{"formula": "the reaction MoCl3* → MoCl2* + Cl* on Mo(111)", "xc": "rev-vdW-DF2", "Mo-Cl distance in the transition state (breaking bond) [Å]": 3.53, "magnitude of the transition state's imaginary frequency (rigid slab) [cm-1]": 50, "net Bader charge on the adsorbate in the transition state [e]": -1.25, "zero-point correction to the forward barrier [eV]": -0.01}
{"formula": "Mo(NH3)Cl4* → Mo(NH3)Cl3* + Cl* on the Mo/N-terminated β-Mo2N(001) surface", "xc": "rev-vdW-DF2", "Mo-Cl distance in the transition state (breaking bond) [Å]": 2.93, "magnitude of the transition state's imaginary frequency (rigid slab) [cm-1]": 108, "net Bader charge on the adsorbate in the transition state [e]": -1.27, "zero-point correction to the forward barrier [eV]": -0.02}